* TiO$_2$ crystallized in the anatase phase, (001) film at +3% biaxial strain, space group P41212, the ideal anatase cell's axes a ≤ b: DFT (LDA) (remark: not checked against measurements) lattice constant a 3.855 Å, lattice constant b 3.855 Å, lattice constant c 9.081 Å, volume per formula unit 33.73 Å³
* a-SiO$_2$ with 4.1 surface OH sites per nm², band of the rock of CH3 bonded to N (the 2nd highest in wavenumber of 3 such; 3 modes per cell) at the reacting site before the step O-H* + O-Hf(C5H5)(NMe2)2* → (O)2Hf(C5H5)(NMe2)* + HNMe2 (earlier: HfCp(NMe2)3 binds at O-H and loses NMe2 as HNMe2), 1.5 nm² cell: r²SCAN+rVV10 (remark: such values missed their lab check in r2SCAN+rVV10; one small patch, and a learned potential made the glass) harmonic wavenumber (intensity-weighted mean) 1157 cm-1, harmonic wavenumber with D in place of H 984 cm-1
* gas-phase reaction TeH(tBu) → TeH2 + Me2C=CH2: CCSD(T)//PBE0-D3(BJ) (remark: not checked against measurements) reaction enthalpy at 298 K 82.5 kJ/mol
* polar orthorhombic (Pca21) Hf0.5Zr0.5O2 with In on 12.5% of the cation sites and compensating vacancies on 3.12% of the O sites, stress-free, one quasi-random Hf14Zr14In4O62 cell: DFT (LDA) (remark: not checked against measurements; the polar phase is strongly distorted) Hill bulk modulus 221 GPa, Hill shear modulus 86 GPa
* adsorbed SiClF on silicon-terminated MoSi$_2$(10$\bar{1}$1) (hexagonal polymorph): RPBE//rev-vdW-DF2 (remark: the same calculation in rev-vdW-DF2 missed its lab check; some starts fell apart, so it may be short-lived) formation energy (against HF(g), SiH4(g), HCl(g) and H2(g)) -2.13 eV
* HfBe5 (P6/mmm), r2SCAN structure: r²SCAN + Boltzmann transport with a constant mean free path (remark: this method missed its lab check) ordinary weak-field Hall coefficient at 295 K (negative if electron-like) (field along a) 4.97 ×10⁻¹⁰ m³/C, ordinary weak-field Hall coefficient at 295 K (negative if electron-like) (field along c) 6.35 ×10⁻¹⁰ m³/C, ordinary weak-field Hall coefficient at 295 K (negative if electron-like) (averaged over directions) 5.43 ×10⁻¹⁰ m³/C
* free-standing (110) film of 16 cation layers cut from zinc blende (F-43m) GaN, indexed on a 4.5 × 4.5 × 4.5 Å cell, bare: r²SCAN on r²SCAN+rVV10 geometries (remark: not checked against measurements) surface energy (mean of both faces) 2.03 J/m², energy relative to the bulk wurtzite (P63mc) phase 240.6 meV per cation, energy of the crystal that it was cut from relative to the bulk wurtzite (P63mc) phase 13.8 meV per cation, magnitude of the difference between its faces' vacuum levels 0.00 eV
* atomic C adsorbed on Al/Ni-terminated NiAl(110) precovered with 10.7 O per nm², 0.94 nm² cell: rev-vdW-DF2 (remark: the surface itself rearranges) shortest bond from adsorbate C to surface Ni 1.82 Å, shortest bond from adsorbate C to surface Al 1.99 Å
* SiH4 adsorbed on a free monolayer of MoS2, coverage 0.72 per nm², intact: r²SCAN+rVV10 (remark: not checked against measurements) adsorption energy (negative if bound) -0.18 eV
* Si(001)-2x1:H, reaction SiH3(g) + H* → SiH4(g) (abstraction by a radical) at a surface Si atom, 2.36 nm² cell: ωB97M-V//r²SCAN+rVV10 with a CCSD(T) cluster correction (remark: r2SCAN+rVV10 missed its lab check on barriers; a barrierless path may exist) activation barrier (from the adsorbed state) 0.24 eV, transition-state energy (relative to the separated reactants) -0.02 eV, reverse barrier (from the adsorbed products) 0.72 eV, overall barrier (largest rise from any state to a later one, desorption included) 0.28 eV
* InGaZnO$_4$ with an amorphous structure, O atom (bonded to 1 Ga and 3 Zn; 2.78 Å from the defect) at an O vacancy holding one H (charge -1; as H on metal; the missing O was bonded to 3 In and 1 Ga; nearest metals Ga at 1.5 Å, Zn at 1.9 Å, Ga at 2.2 Å, Zn at 3.2 Å and Ga at 3.3 Å): DFT (r2SCAN) (remark: such values missed their lab check; a learned potential made the glass; metals trap two of the electrons, and in HSE06 such forms are almost never as stable as charge +1) quadrupole coupling C_Q of ¹⁷O -3.33 MHz, field-gradient asymmetry η 0.70
* the gas-phase dissociation GaCl2⁻ → GaCl⁻ + Cl: ωB97M-V//ωB97X-D3(BJ) (remark: not checked against measurements) dissociation energy at 0 K 4.92 eV
* amorphous InGaZnO_x (In/Ga/Zn molar ratio 4/2/3), O atom (bonded to 1 In and 3 Zn at 1.96 to 2.20 Å), defect-free, quenched sample 5: HSE06 on r²SCAN geometries (remark: such values missed their lab check; a learned potential made the glass) quadrupole coupling C_Q of ¹⁷O 1.46 MHz
* gas-phase dissociation AcOEt⁺ → OEt + CH3CO⁺, parent molecule: ethyl acetate: ωB97M-V//ωB97X-D3(BJ) (remark: not checked against measurements; a structure keeps a stray imaginary mode) dissociation energy at 0 K 1.19 eV
* 4H-carborundum, Al replacing C, 4H polytype, hexagonal (h) C site, charge -1: hybrid DFT (HSE06) (remark: from a small supercell, whose images affect the defect strongly) distance from Al to Si (the 3 nearest Si) 2.16 Å, stretching force constant between Al and Si (the 3 nearest Si) 18.5 eV/Å², distance from Al to Si (the 4th nearest Si) 2.19 Å, stretching force constant between Al and Si (the 4th nearest Si) 16.5 eV/Å²
* W substituted at the Ti position in non-crystalline Ti$_{35}$Al$_{15}$N$_{50}$, mean over sites: DFT (r2SCAN) (remark: not checked against measurements; a learned potential made the glass) substitution energy (against bulk W and bulk Ti) 2.96 eV
* an O vacancy with added N near the interface of amorphous Al2O3 on bixbyite In2O3(001), 2.4 Å into the bixbyite In2O3 from interface 1: hybrid DFT (HSE06) (remark: one site in one model; shallow levels aren't counted) stable charge with the Fermi level at the VBM of bixbyite In2O3 3 e, stable charge with the Fermi level at the CBM of bixbyite In2O3 -1 e
* adsorbate-free Ru (0001) facet, Mo atom (in Cl3MoO; bonded to O and 3 Cl, and to 2 Ru of the surface) of the adsorbed product of the step MoOCl4 → MoOCl3* + Cl*, coverage 0.99 per nm²: RPBE ΔSCF on r²SCAN+rVV10 geometries (remark: its lab check passed, but had no case like this; its calibration, in a metal, may not carry over; the product may have lower forms; less sure for a transition metal in a compound) core-level Mo 3d5/2 binding energy (from the Fermi level, calibrated to one measured line) 228.67 eV
* formation of [Zr(NO$_3$)(OH)$_3$(H$_2$O)$_2$] from [Zr(OH)$_4$(H$_2$O)$_2$], NO$_3$⁻ and H⁺ in aqueous solution with release of H$_2$O, ligand, in any protonation state: nitrate: PBE0-D3(BJ)/SMD//B3LYP-D4 with 12 explicit outer waters (remark: not checked against measurements, and ωB97M-V/SMD's mean absolute error on binding constants is 1.8 log units) log10 of the equilibrium constant at 25 °C 0.9
* amorphous InGaZnO_x (In/Ga/Zn molar ratio 2/2/1), O atom (bonded to 2 In and 1 Ga; 3.60 Å from the defect) at interstitial H (charge +1; as a hydroxyl; nearest metals Zn at 2.3 Å, Zn at 2.5 Å, In at 2.7 Å, Ga at 2.9 Å and Ga at 3.0 Å): LAK on r²SCAN geometries (remark: such values missed their lab check; a learned potential made the glass; includes a lasting rearrangement of the glass) quadrupole coupling C_Q of ¹⁷O 3.20 MHz
* transition state 2 for aqueous-phase rupture of the Si–O bond by H₂O in a Si(OH)$_3$-OSiH$_3$ cluster representing SiO$_2$, no further explicit waters, etchant at 1 mol/L, associative path; at this point: Si-O breaks and H transfer: B3LYP-D4/C-PCM Si-O distance (bond to the leaving group) 1.966 Å, magnitude of the imaginary frequency 1239 cm-1
* simple cubic elemental antimony, r2SCAN structure: DFT-PBEsol (remark: without dispersion, so weakly bound layers or chains may lie too far apart; the lattice has imaginary phonons at 295 K in one or more functionals) product ρλ of resistivity and mean free path (constant mean free path) 6.89 ×10⁻¹⁶ Ω m²
* amorphous Ga2O3, Ga atom (neighbours O at 1.82, 1.84, 1.92 and 2.04 Å; nearest metal Ga at 2.83 Å; 1.94 Å from the defect) at an O vacancy (charge +1; the missing O was bonded to 2 Ga; nearest metals Ga at 1.8 Å, Ga at 1.9 Å, Ga at 2.6 Å, Ga at 3.6 Å and Ga at 3.6 Å): LAK on r²SCAN geometries (remark: a learned potential made the glass; the structure isn't a minimum in HSE06; this form is never the stable one in HSE06) net s spin on the atom (in its PAW sphere) 0.011 electrons, net p spin on the atom (in its PAW sphere) 0.029 electrons, net d spin on the atom (in its PAW sphere) 0.010 electrons
* a-SiOCN containing 11 at.% H (Si$_{40}$O$_{40}$N$_{18}$C$_{10}$H$_{14}$ cell), reaction Si-O + HF → Si-F + H-O of one molecule with one Si-O bond, at one 1.63 Å bond picked as typical, with the attacked Si bonded to 2 O, 1 N and 1 C, and the leaving O to 2 Si at an angle of 126° to the bond: rev-vdW-DF2 on r²SCAN+rVV10 geometries (remark: the same calculation in r2SCAN+rVV10 missed its lab check on reaction energies; the glass is a bond-switching model; the attacked bond doesn't fully break) reaction energy (from the free gas and the empty glass, negative if favourable) 0.57 eV
* a-InZnO (In:Zn = 1:5), O atom (of a hydroxyl; neighbours Zn at 2.06 Å (which has 4 O), Zn at 2.07 Å (4 O), Zn at 2.09 Å (4 O); H at 0.970 Å; 0.97 Å from the defect) at interstitial H (charge +1; as a hydroxyl; nearest metals Zn at 2.4 Å, Zn at 2.5 Å, Zn at 2.5 Å, Zn at 2.6 Å and Zn at 2.7 Å): HSE06 ΔSCF on r²SCAN geometries (remark: a learned potential made the glass; includes a lasting rearrangement of the glass; without the cell's charged background, about 0.2 eV higher per unit of positive charge) core-level O 1s binding-energy shift (relative to its element's mean in the defect-free film) 2.21 eV
* gaseous Rh(NMe2)2, name: bis(dimethylamido)rhodium: ωB97M-V//ωB97X-D3(BJ) ground-state spin multiplicity 2
* gas-phase reaction CuCp → Cu + Cp: PBE0-D3(BJ) (remark: not checked against measurements) bond dissociation enthalpy at 298 K 211.5 kJ/mol, reaction entropy at 298 K and 1 bar 149 J/(mol K)
* gas-phase reaction IrH(CO)4 → IrH(CO)3 + CO: a collision-limit estimate on ωB97M-V//PBE0-D3(BJ) with Lindemann falloff (remark: not checked against measurements) log10 of an upper bound on the rate constant in s⁻¹ (300 °C, in 100 Pa of N2) 5.4
* gas-phase reaction Nb((CH3)3CN)(N(CH3)2)3 → NbH((CH3)3CN)(N(CH3)2)2 + CH3NCH2: transition-state theory on PBE0-D3(BJ) with Lindemann falloff (remark: the same calculation in ωB97M-V missed its lab check on main-group rates; the saddle lies below the separated products) log10 of the rate constant in s⁻¹ (300 °C, in 100 Pa of N2) -4.4
* monoclinic (P21/c) Hf0.5Zr0.5O2 with Gd on 6.25% of the cation sites and compensating vacancies on 1.56% of the O sites, clamped to the polar phase's (001) plane at -2% biaxial strain, in its own lowest orientation, one quasi-random Hf15Zr15Gd2O63 cell: HSE06 on r²SCAN+rVV10 geometries (remark: not checked against measurements; 4f levels left out) theoretical band gap (counting any defect levels) 5.32 eV
* amorphous InGaZnO_x (In/Ga/Zn molar ratio 1/3/6), O atom (bonded to 2 Ga and 1 Zn; 2.87 Å from the defect) at an O vacancy holding one H (charge +1; as H on metal; the missing O was bonded to 1 In, 2 Ga and 1 Zn; nearest metals Ga at 1.8 Å, Zn at 1.9 Å, In at 2.6 Å, Ga at 2.9 Å and Ga at 3.3 Å): DFT (r2SCAN) (remark: such values missed their lab check; a learned potential made the glass; includes a lasting rearrangement of the glass) quadrupole coupling C_Q of ¹⁷O 5.14 MHz, field-gradient asymmetry η 0.34
* Mg adatom on free-standing bicrystalline graphene with a pentagon-heptagon tilt boundary, θ = 21.8°: HSE06+rVV10 on r²SCAN+rVV10 geometries (remark: the same calculation in r2SCAN+rVV10 missed its lab check) binding energy (at its deepest site, against the free atom, positive if bound) 0.02 eV, energy relative to the free atom (at the transition state for passing through) 6.56 eV, energy relative to an adatom on the pristine sheet (at its deepest site) 0.15 eV, energy relative to an adatom on the pristine sheet (at the transition state for passing through) 6.73 eV